DFT results

monoclinic Al7 N8 Sc1 (space group Cm, monoclinic), chromium on the scandium site, ordered alloy | r2SCAN with HSE06 band edges (remark: this method missed its lab check on levels) | zero phonon line (hole capture at charge 0): 3.17 eV | relaxation energy (hole capture at charge 0): 0.72 eV | mean phonon energy (hole capture at charge 0): 85 meV | lower bound on the Huang Rhys factor (hole capture at charge 0): 8.5 | classical barrier to nonradiative capture (hole capture at charge 0): 2.11 eV | emission width at 300 K (hole capture at charge 0): 0.60 eV
hexagonal La2O3 (space group P-3m1), W on La's site | HSE | zero phonon line (hole capture at charge +2): 3.31 eV | relaxation energy (hole capture at charge +2): 1.18 eV | mean phonon energy (hole capture at charge +2): 67 meV | lower bound on the Huang Rhys factor (hole capture at charge +2): 17.8 | classical barrier to nonradiative capture (hole capture at charge +2): 0.96 eV | emission peak if radiative (hole capture at charge +2): 2.13 eV
alpha-As2Te3, ruthenium in an interstitial position | r2SCAN+rVV10 with HSE06 band edges (remark: a lower state may be missing; this method missed its lab check on levels) | zero phonon line (electron capture at charge +1): 0.51 eV
2H-WSe2 (space group P6_3/mmc, hexagonal), bismuth on the tungsten site | DD-RSH-CAM (remark: a lower state may be missing; this method missed its lab check on levels) | zero phonon line (electron capture at charge 0): 0.95 eV | relaxation energy (electron capture at charge 0): 0.03 eV | emission peak if radiative (electron capture at charge 0): 0.92 eV | emission width at 300 K (electron capture at charge 0): 0.08 eV